Computed values

GaP (space group F-43m) doped with 3.9×10²⁰ cm⁻³ Ge occupying 1.56% of the P sublattice, periodically repeated neutral dopants, lattice constants fixed at the undoped r2SCAN values, no SOC / TASK on r²SCAN geometries (remark: not checked against measurements) / valence band edge shift due to doping (lowest split component) -0.326 eV / spectral weight (SW) of the lowest of the levels split from the top of the valence band 21 % / ΔE on doping of the 2nd-lowest split VBM level 0.163 eV / spectral weight carried by the second-lowest component of the split valence band maximum 78 %
Si dangling bond (backed by two Si and one O) near the interface of SiO2 on Si(001) under 1.5% biaxial compression, 0.7 Å into the Si from interface 2, total charge 0, reaction: Si• + H2 → Si-H + H / HISS (remark: one path at one site in one model; the same calculation in HSE06 missed its lab check) / reaction energy ΔEr with non-interacting reactants and non-interacting products 1.17 eV
OH adsorbed on GaAs(100)-(2×2), ending in As-S pairs, coverage 0.78 per nm², intact / RPBE-D3//r²SCAN+rVV10 (remark: not checked against measurements; a self-trapped state could be lower; the gap nearly closes, so it's sensitive to the cell and method; a bond of the surface opens) / electronic adsorption energy ΔE_ads, exothermic negative -2.05 eV
cubic In2O3 (space group Ia-3) in which S replaces 2.08% of the O atoms (9.5×10²⁰ cm⁻³), periodically repeated neutral dopants, lattice constants fixed at the undoped r2SCAN values, no SOC / LAK on r²SCAN geometries (remark: not checked against measurements) / v_doped/v_undoped (conduction band velocity, supercell folding corrected, at the filling level for one electron per dopant) 1 / Bloch character of the unfolded conduction band at the filling level for one electron per dopant atom 97 % / S-projected weight of the conduction band at the EF expected for one electron per dopant 1.2 % / projected weight of the undoped conduction band on the atom to be replaced, at the level one electron per dopant would reach 0.9 %